First-principles data

Mo15Ta (Pm-3m), +0.5% equibiaxial strain in (001) / PBEsol / electronic density of states near the Fermi level (within about 0.4 eV) 0.603 states/eV per atom / energy relative to the unstrained structure 1.281 meV/atom / direction-averaged in-plane stress σip (positive for tension) 2.716 GPa
CoO3Pd (R-3) / r2SCAN / electronic density of states near the Fermi level (within about 0.4 eV) 0.657 states/eV per atom
CePd2Zn3 (P6/mmm) / MS-B86bl / electronic density of states near the Fermi level (within about 0.4 eV) 1.193 states/eV per atom / spin polarization near EF 51.54 % / maximum spin magnetic moment on a single atom 0.785 μB
PtRh5 (P4/mmm) / r2SCAN / electronic density of states near the Fermi level (within about 0.4 eV) 1.373 states/eV per atom
Nb9S8 (P1) / r2SCAN / electronic density of states near the Fermi level (within about 0.4 eV) 0.427 states/eV per atom
C2Hf2SSeZr2 (P3m1), 37% unlike-species pairs, P3m1 ordering / LDA / electronic density of states near the Fermi level (within about 0.4 eV) 0.214 states/eV per atom
Co2Ge2PdPt (Amm2) / r2SCAN / electronic density of states near the Fermi level (within about 0.4 eV) 0.439 states/eV per atom / maximum spin magnetic moment on a single atom 1.737 μB
Gd3OZn (R-3m), using the MgGd3O cell parameters / r2SCAN / electronic density of states near the Fermi level (within about 0.4 eV) 0.706 states/eV per atom / Hill shear modulus 38.48 GPa / isotropic Young's modulus in the Voigt–Reuss–Hill (VRH) scheme 94.70 GPa / elastic stiffness coefficient c11 107.8 GPa / elastic stiffness coefficient c12 34.78 GPa / elastic stiffness coefficient c13 34.40 GPa
MgPtSi (Pnma) / r2SCAN / electronic density of states near the Fermi level (within about 0.4 eV) 0.282 states/eV per atom
GaIn3PdSr (Cm), uniaxial [010] strain of -1.5%, laterally clamped / optB88-vdW / electronic density of states near the Fermi level (within about 0.4 eV) 0.397 states/eV per atom
Al5GaIr6 (Cmmm), using the Co6GaAl5 cell parameters / r2SCAN+rVV10 / electronic density of states near the Fermi level (within about 0.4 eV) 0.207 states/eV per atom
Ag2AuCu3Zn8 (Pm) / PBEsol (remark: doubtful: the cell's symmetry or starting geometry may have kept it from a lower structure) / electronic density of states near the Fermi level (within about 0.4 eV) 0.238 states/eV per atom
O12Ru7Si2 (C2/c), using the Fe7Si2O12 cell parameters / r2SCAN / electronic density of states near the Fermi level (within about 0.4 eV) 0.480 states/eV per atom / spin polarization near EF 3.92 % / maximum spin magnetic moment on a single atom 1.808 μB
Co2Fe5Ni5 (C2/m) / PBEsol / electronic density of states near the Fermi level (within about 0.4 eV) 0.981 states/eV per atom / spin polarization near EF -43.23 % / maximum spin magnetic moment on a single atom 2.660 μB
TaRuCoGa (P-43m) / r2SCAN / electronic density of states near the Fermi level (within about 0.4 eV) 0.257 states/eV per atom / spin polarization near EF 89.11 % / maximum spin magnetic moment on a single atom 1.188 μB
Pd2Si3Zr3 (Cmcm) / MS0 / electronic density of states near the Fermi level (within about 0.4 eV) 0.402 states/eV per atom